the gas-phase dissociation ScCl2Br → ScClBr + Cl / r²SCAN-D4//ωB97X-D3(BJ) (remark: not checked against measurements) / dissociation energy at 0 K 5.25 eV
the reaction Ru(EtCp)(dmpd)* + O* → Ru(dmpd)* + cyclo[C(CH2CH3)(O)CHCHCHCH]* on Ru(10-15), dmpd: 2,4-dimethylpentadienyl / optB88-vdW//rev-vdW-DF2 (remark: the same calculation in rev-vdW-DF2 missed its lab check; the saddle is only one stage's, and another may be higher; a lower path, on which other bonds change too, may exist; the barrier may be far too high, as the path may not begin at the reactant's lowest pose; DFT didn't follow the whole path) / barrier height from the separately adsorbed reactants 2.64 eV
gaseous Zr(OEt), name: ethoxozirconium / CCSD(T)//ωB97X-D3(BJ) (remark: not checked against measurements) / IE_v 6.11 eV / AIE 6.06 eV / vertical EA 0.21 eV / adiabatic electron affinity 0.33 eV / anion vertical detachment energy 0.46 eV
hydrogen-terminated germanium (110) with one Ge-H bond per top-layer atom, etch step (*Ge)(*GeH)2GeH + H2O(g) + NH3(g) → (*Ge)(*GeH)2Ge(OH) + H2(g) + NH3(g) (H2O replacing H, with NH3 as the proton's relay), cell area 1.36 nm² / rev-vdW-DF2//r²SCAN+rVV10 (remark: not checked against measurements) / simultaneous adsorption energy of both reactant molecules (below zero when bound) -0.58 eV / ΔE_rxn with reactants and products at infinite separation -0.10 eV / ΔE (separated reactants → adsorbed products) -0.42 eV / energy change on desorption of both gaseous product molecules 0.32 eV
LuPd2Si2 [No. 139] / r²SCAN (remark: not checked against measurements) / squared Drude plasma frequency (ħω_p)² along a 22.7 eV² / square of the intraband plasma energy along the c axis 49.3 eV²
surface vacancy on fcc Cu(100), unreconstructed surface, larger 175-site supercell / r²SCAN (remark: this method missed its lab check on pure metals' adatoms) / migration energy 0.48 eV
reaction SiH3N(CH3)2* → SiH2N(CH3)2* + H* on Ni-terminated δ-Ni2Si(100) (axes b < a < c) precovered with 1.3 iPr-amd per nm², 1.57 nm² cell, iPr-amd: N,N'-diisopropylacetamidinate / optB88-vdW//rev-vdW-DF2 (remark: the same calculation in rev-vdW-DF2 missed its lab check on clean surfaces' barriers; the layer rearranges into a higher form than its reference, and a lower one may exist; the clean surface's cell may differ in width) / ETS(covered) − ETS(clean), both relative to the gas phase 0.61 eV
nitrogen substituting for oxygen in amorphous InGaZnO4 with a low density of 5.24 g/cm³, site: O, original bond lengths: O–Zn 1.99 and 2.00 Å, O–In 2.05 and 2.16 Å / HSE06 (relaxed in HSE06) (remark: a learned potential made the glass; not checked against measurements, and a related check on crystals missed; one site in one model) / effective correlation energy U_eff -0.21 eV